Simulation summary

At the HSE06 on r2SCAN geometries level, substitutional Ta on the Si site at the Si-core 90° Shockley partial in the basal plane of silicon carbide (No. 186) (4H polytype, Burgers vector 1/3⟨1-100⟩, line along ⟨11-20⟩, glide plane (0001), core structure: glide set, with the single-period reconstruction, one defect per 12.3 Å of line) (remark: the same calculation in r2SCAN missed its lab check in Si) shows a segregation energy to the dislocation with E_F at VBM + 0.76 eV, sign chosen so that positive means attraction of 0.82 eV and a segregation energy to the dislocation with E_F at VBM + 2.61 eV, sign chosen so that positive means attraction of 1.65 eV.
At the HSE06 on r2SCAN geometries level, Hf_i at the 30° Shockley partial in silicon (No. 227) (Burgers vector 1/6⟨112⟩, line along ⟨110⟩, glide plane (111), core structure: glide set, with its core atoms paired along the line, one defect per 15.4 Å of line) (remark: the same calculation in r2SCAN missed its lab check) shows a segregation energy to the dislocation with E_F at VBM + 0.16 eV, sign chosen so that positive means attraction of 0.73 eV and a segregation energy to the dislocation with E_F at VBM + 1.11 eV, sign chosen so that positive means attraction of 0.83 eV.
At the r2SCAN meta-GGA level, substitutional Cr on the Ga site at the Ga core of the undissociated 60° dislocation in gallium arsenide (No. 216) (Burgers vector 1/2⟨110⟩, line along ⟨110⟩, glide plane (111), core structure: glide set, with a 5/7 ring and a single period, one defect per 16.0 Å of line) (remark: this method missed its lab check in Si; includes the potential of a charged line, which depends on the cell) shows a segregation energy to the dislocation for charge state -1, sign chosen so that positive means attraction of 0.87 eV.